First-principles data

Calculations on V_Bi in InBiBa2Se5 (space group Cmc2_1, no. 36) with HSE06 (remark: further charges may be stable) yield a transition level above valence band (+3/+1) of 0.24 eV.
With HSE06, we obtain for H_i in Tl3BSe3 (space group P2_1/m, no. 11) a transition level above valence band (+1/-1) of 0.42 eV and a transition level below conduction band (+1/-1) of 0.81 eV.
With HSE06, we obtain for V_Te in SnCa3Te4 (space group P4/mmm, no. 123) (crystallographic site 1d, (x, y, z) = (0.5, 0.5, 0.5)) a transition level above valence band (-1/-2) of 0.96 eV and a transition level below conduction band (-1/-2) of 0.01 eV.
Calculations on Sr_i in Au2SrO4 (space group I4_1/a, no. 88) with r2SCAN with HSE06 band edges (remark: further charges may be stable) yield a transition level above valence band (+2/0) of 1.59 eV and a transition level below conduction band (+2/0) of 1.67 eV.
With HSE06, we obtain for V_Bi in BiCa2F (space group P2_1/c, no. 14) a transition level above valence band (+2/+1) of 0.43 eV, a transition level below conduction band (+2/+1) of 1.13 eV, a transition level above valence band (+1/0) of 1.45 eV and a transition level below conduction band (+1/0) of 0.11 eV.
With r2SCAN with HSE06 band edges, we obtain for Na_Ta in Ta3NaO8 (space group Ibam, no. 72) (Wyckoff position 8j (0.24, 0.26, 0)) a transition level above valence band (+4/+3) of 0.61 eV and a transition level below conduction band (+4/+3) of 3.62 eV.
With HSE06, we obtain for N on As's site in ZnAs (space group Pbca) a transition level above valence band (0/-2) of 0.84 eV and a transition level below conduction band (0/-2) of 0.06 eV.
With HSE06, we obtain for the Si_As-Zn_Ga associate in gallium monoarsenide (GaAs) a transition level above valence band (0/-1) of 0.14 eV, a transition level below conduction band (0/-1) of 1.20 eV, a transition level above valence band (-1/-2) of 0.58 eV and a transition level below conduction band (-1/-2) of 0.77 eV.
Calculations on N_i in hexagonal antiperovskite Ba3SbN with r2SCAN+rVV10 with HSE06 band edges yield a transition level above valence band (+2/+1) of 0.26 eV.
With HSE06, we obtain for N_S in RhSbS3 (space group Pnma, no. 62) (4c (0.3, 0.25, 0.21)) a transition level above valence band (0/-1) of 0.07 eV and a transition level below conduction band (0/-1) of 1.17 eV.
Calculations on Sn_In in InCu2BSe4 (space group I-4, no. 82) with DD-RSH-CAM yield a transition level above valence band (+1/0) of 1.45 eV, a transition level below conduction band (+1/0) of 0.67 eV, a transition level above valence band (0/-1) of 1.71 eV and a transition level below conduction band (0/-1) of 0.41 eV.
With r2SCAN with HSE06 band edges, we obtain for V_Cd in barium cadmium tantalate (Ba3CdTa2O9) (space group P-3m1, no. 164) (remark: further charges may be stable) a transition level above valence band (+2/-2) of 1.19 eV and a transition level below conduction band (+2/-2) of 3.90 eV.